1. trigonal CCl2La2 (#164): r2SCAN+D4 mass per unit volume 4.54 g/cm3
2. tetragonal Au2Pb5Tb (#123): DFT-r2SCAN mass per unit volume 12.07 g/cm3, E_compound − E_competing phases 36 meV per atom, electronic DOS g(EF) 0.40 per eV per atom
3. LiSc2GeSi (Cmmm): DFT-PBE mass per unit volume 3.56 g/cm3, E_compound − E_competing phases 91 meV per atom, cohesive energy of the solid 4.28 eV/atom, electronic DOS g(EF) 0.69 per eV per atom
4. hexagonal LiNa5 (#187): DFT-r2SCAN mass per unit volume 0.97 g/cm3, E_compound − E_competing phases 22 meV per atom, cohesive energy of the solid 1.14 eV/atom, electronic DOS g(EF) 0.46 per eV per atom
5. LuPt3B2 (P6/mmm): DFT-r2SCAN mass per unit volume 15.61 g/cm3, E_compound − E_competing phases 241 meV per atom, cohesive energy of the solid 6.20 eV/atom, electronic DOS g(EF) 0.51 per eV per atom
6. hexagonal Nb3Rb2Tc3Te6 (#174): DFT-r2SCAN mass per unit volume 6.18 g/cm3, E_compound − E_competing phases -49 meV per atom, cohesive energy of the solid 4.49 eV/atom
7. tetragonal CrF6Tl2Zn (#123): r2SCAN+U mass per unit volume 7.26 g/cm3, E_compound − E_competing phases 40 meV per atom
8. Hf6N (P-31m): DFT-r2SCAN mass per unit volume 13.10 g/cm3, E_compound − E_competing phases 11 meV per atom, cohesive energy of the solid 6.74 eV/atom, electronic DOS g(EF) 0.66 per eV per atom
9. La2ZrTiSb2 (P-4m2): DFT-r2SCAN mass per unit volume 6.67 g/cm3, E_compound − E_competing phases 115 meV per atom, cohesive energy of the solid 4.80 eV/atom, electronic DOS g(EF) 0.67 per eV per atom
10. hexagonal common salt (#194): DFT-r2SCAN mass per unit volume 1.80 g/cm3, E_compound − E_competing phases 59 meV per atom, cohesive energy of the solid 3.23 eV/atom; vs measured: NaCl (Fm-3m): cohesive energy = 153 kcal/mol, or 3.32 eV per atom (six-coordinate structure); NaCl (halite, Fm-3m): density = 2.16 g/cm³ (298 K)
11. orthorhombic NiSeSi (#29): r2SCAN+rVV10 mass per unit volume 6.02 g/cm3, E_compound − E_competing phases 174 meV per atom, cohesive energy of the solid 4.49 eV/atom
12. Fe4BeP (P-3m1): DFT-r2SCAN mass per unit volume 6.69 g/cm3, E_compound − E_competing phases 152 meV per atom, cohesive energy of the solid 4.39 eV/atom, electronic DOS g(EF) 0.49 per eV per atom
13. rhombohedral AgCl3 (#167): DFT-PBE mass per unit volume 3.42 g/cm3, E_compound − E_competing phases 123 meV per atom, cohesive energy of the solid 1.87 eV/atom, electronic DOS g(EF) 0.59 per eV per atom
14. tetragonal NTeTh (#129): r2SCAN+rVV10 mass per unit volume 9.26 g/cm3, cohesive energy of the solid 6.15 eV/atom, electronic DOS g(EF) 0.489 per eV per atom
15. triclinic Cl2H2OSe (#1): r2SCAN+rVV10 mass per unit volume 2.67 g/cm3, E_compound − E_competing phases 96 meV per atom, cohesive energy of the solid 2.80 eV/atom
16. tetragonal Au2Hf2NbSc (#123): DFT-r2SCAN mass per unit volume 12.58 g/cm3, cohesive energy of the solid 5.47 eV/atom, electronic DOS g(EF) 0.90 per eV per atom